Q: What does PBE0-D3(BJ) give for the gas-phase reaction HfCl3(OH) → HfCl2(OH) + Cl?
A: The r(Hf-Cl), leaving ligand, reactant geometry is 2.321 Å, the total Wiberg-Mayer bond order to the leaving ligand is 1.02, the k$_{rel}$ (relaxed force constant) of the bond undergoing dissociation is 248 N/m, the sum of Bader atomic charges over the leaving ligand in the reactant is -0.63 e and the ΔE$_{elec}$ for dissociation into unrelaxed fragments is 534 kJ mol⁻¹.

Task: estimate the PBE0-D3(BJ) result for the gas-phase reaction HfCl(NMe2)3 → Hf(NMe2)3 + Cl.
Answer: r(Hf-Cl), leaving ligand, reactant geometry 2.390 Å, total Wiberg-Mayer bond order to the leaving ligand 0.83, k$_{rel}$ (relaxed force constant) of the bond undergoing dissociation 194 N/m, sum of Bader atomic charges over the leaving ligand in the reactant -0.72 e and ΔE$_{elec}$ for dissociation into unrelaxed fragments 556 kJ mol⁻¹